Calculated properties

rhombohedral Sc2Au4ZnSn [R-3m, #166] by r2SCAN -> electron occupation of the 3d subshell per scandium atom 2.0, normalized first moment of the occupied Sc 3d projected density of states about EF -2.65 eV, electron occupation of the 5d subshell per gold atom 9.7, normalized first moment of the occupied Au 5d projected density of states about EF -5.10 eV, electron occupation of the 3d subshell per zinc atom 10, normalized first moment of the occupied Zn 3d projected density of states about EF -7.61 eV
tetragonal NaLaTiO4 [P4/nmm, #129] by r2SCAN -> average Bader volume per Na atom 9.1 Å3, average Bader volume per La atom 17.5 Å3, average Bader volume per Ti atom 7.1 Å3, average Bader volume per O atom 14.7 Å3
C4H4Br2O2 [Pbca] by r²SCAN+rVV10 -> me*[001] 0.90 m_0, effective mass of electrons along the crystallographic a axis 2.0 m_0, conduction-band effective mass along b 19 m_0
orthorhombic KVCl2F2 [Cmmm, #65] by r²SCAN+U -> net magnetic moment μ 0.0 μ_B/atom
orthorhombic La3GaSn2 [Pnma, #62] by r2SCAN -> Fermi-level density of states g(EF) in the presence of SOC 0.49 per eV per atom
orthorhombic Yb2CuGe6 [Amm2, #38] by r2SCAN -> electron occupation of the 5d subshell per ytterbium atom 2.1, normalized first moment of the occupied Yb 5d projected density of states about EF -3.96 eV, electron occupation of the 4f subshell per ytterbium atom 13.7, normalized first moment of the occupied Yb 4f projected density of states about EF -0.35 eV, electron occupation of the 3d subshell per copper atom 9.7, normalized first moment of the occupied Cu 3d projected density of states about EF -4.15 eV
tetragonal Rh5AuAl4 [P4/mmm, #123] by r2SCAN -> 4d-projected local density of states at the Fermi level per eV per rhodium atom 0.43, 5d-projected local density of states at the Fermi level per eV per gold atom 0.21, 3p-projected local density of states at the Fermi level per eV per aluminum atom 0.096
Sr3Te4O11 [P-1] by r2SCAN -> energy above the ground-state hull 0.0 meV/atom, cohesive energy 4.50 eV per atom, density 5.22 g/cc, formation energy per atom including spin-orbit coupling -1.951 eV per atom
orthorhombic La2Pt3 [Fdd2, #43] by r2SCAN -> reflectivity for light of wavelength 450 nm 52 %, reflectivity for light of wavelength 550 nm 51 %, reflectivity for light of wavelength 633 nm 52 %, reflectivity for light of wavelength 650 nm 52 %
monoclinic MnGaAm2O6 [P21/c, #14] by r²SCAN+U -> onset of opposite-spin states below the top of the valence band 0.65 eV, onset of opposite-spin states above the bottom of the conduction band 0.25 eV
tetragonal NbGa2Al [I4/mmm, #139] by r2SCAN -> plasma frequency 1.87 eV, RMS Fermi velocity 3.86 ×10⁵ m/s, resistivity–mean free path product (ρλ) 59.5 ×10⁻¹⁶ Ω m², lowest Drude plasma frequency 1.32 eV, maximum plasma frequency 2.64 eV, ρλ product along the best axis 31.1 ×10⁻¹⁶ Ω m²
monoclinic La8CoNiPt2 [P2/m, #10] by r2SCAN -> average Bader volume per La atom 30.0 Å3, average Bader volume per Co atom 29.8 Å3, average Bader volume per Ni atom 32.0 Å3, average Bader volume per Pt atom 39.2 Å3
tetragonal Ca2Rh5AlP2 [P4/mbm, #127] by r2SCAN -> imaginary part of the interband dielectric function at 0.5 eV 36, imaginary part of the interband dielectric function at 0.75 eV 30, imaginary part of the interband dielectric function at 1 eV 31, imaginary part of the interband dielectric function at 1.25 eV 24, imaginary part of the interband dielectric function at 1.5 eV 21, imaginary part of the interband dielectric function at 2 eV 16
cubic EuCrAmSnO6 [F-43m, #216] by r²SCAN+U -> real dielectric function ε1(633 nm) 5.0, imaginary part of the dielectric constant at a wavelength of 633 nm 0.01
Cr2(SO4)3 [R-3] by r²SCAN+U -> in-plane (ab) hole effective mass 13 m_0, mh* (∥ c) 15 m_0
La3Pd2Ga3 [P-62m] by r2SCAN -> optical absorption per unit volume of a small spherical particle in water between 400 and 700 nm 21 μm²/μm³, optical absorption per unit volume of a small spherical particle in water between 700 and 1350 nm 4.3 μm²/μm³